- Sc-doped layered hexagonal GaN (33.3% of cation sites, layers held flat), zero external stress, random alloy modelled by one Ga32Sc16N48 SQS: GGA-PBEsol (remark: not checked against measurements) relative energy with respect to the wurtzite phase 181.5 meV per formula unit
- AlN(10-10), with one NH2 on each top Al and one H on each top N, after adsorbing 8.6 HCl per nm², A = 0.93 nm² per surface cell: r²SCAN+rVV10 mean Bader charge before modification of surface Al bonded to 1 Cl of the added atoms 2.51 e, ⟨q_Bader⟩ after modification, surface Al coordinated by 1 added Cl 2.50 e, ⟨d(Al–N)⟩ of the intact back bonds before modification for surface Al bonded to 1 of the added Cl atoms 1.898 Å, ⟨d(Al–N)⟩ of the intact back bonds after modification for surface Al bonded to 1 of the added Cl atoms 1.878 Å